Task: estimate the r2SCAN meta-GGA result for AuSb2As in R-3m.
Answer: absorptive part of the interband relative permittivity at 3 eV 5.1 and absorptive part of the interband relative permittivity at 5 eV 1.9

Q: What does r2SCAN+rVV10 give for C15H11ClN2O3 in P-1?
A: The zz component of the Cl electric-field-gradient tensor in its principal axis system is 34.9 ×10²¹ V/m², the EFG asymmetry (Cl) is 0.10, the absolute value of the nuclear quadrupole coupling constant of chlorine is 68.9 MHz and the highest Cl NQR frequency is 34.5 MHz.

Q: What does r2SCAN meta-GGA give for Li2TlLaO4 in I-42m?
A: The valence-band separation Ev1 − Ev2 is 0.06 eV.

Task: estimate the r2SCAN meta-GGA result for HfIr2Zn in Fm-3m.
Answer: elastic constant C11 322 GPa, elastic constant C12 186 GPa and elastic constant C44 127 GPa

Task: estimate the r2SCAN meta-GGA result for Sc2CoNi in Amm2.
Answer: zz component of the Co electric-field-gradient tensor in its principal axis system 3.37 ×10²¹ V/m², EFG asymmetry (Co) 0.99, absolute value of the nuclear quadrupole coupling constant of cobalt 34.2 MHz, highest Co NQR frequency 6.56 MHz, zz component of the Ni electric-field-gradient tensor in its principal axis system 2.22 ×10²¹ V/m² and EFG asymmetry (Ni) 0.16

Task: estimate the r2SCAN with spin–orbit coupling result for potassium iodate (KIO3) in R3c.
Answer: VB spin splitting 34 meV, valence-band spin-splitting constant 0.37 eV Å, spin-splitting energy ΔE (CB) 69 meV and coefficient α of the linear-in-k spin splitting in the conduction band 0.74 eV Å

Q: What does r2SCAN meta-GGA give for Na2NiSeS in Cmc21?
A: The CBM effective mass is 0.85 m0.

Task: estimate the r2SCAN meta-GGA result for Er2Zn(SO4)2(TeO3)2 in P-1.
Answer: m* of holes at 3° from the a-axis 1.9 m0, hole mass 16° off the c-axis 36 m0 and hole effective mass at 7° from the normal to the ac plane 44 m0